Computed values

When a surface Mo atom (bonded to 10 Mo, and to Ta and Cl of the adsorbate; level with the adsorbate-free surface's top heavy atom; one of 2 alike) beside the adsorbed product of the step TaCl5 → TaCl4* + Cl* on bare Mo(110) (coverage 0.89 per nm²) is calculated with PBEsol ΔSCF on r2SCAN+rVV10 geometries (remark: its lab check passed, but had no case like this; the product may have lower forms), the Mo 3d5/2 core-electron binding energy (CEBE) from EF on a scale anchored to one measured line is 227.57 eV and the molybdenum 3d5/2 core-electron binding energy shift (ΔCEBE) from the same level in the substrate is -0.33 eV.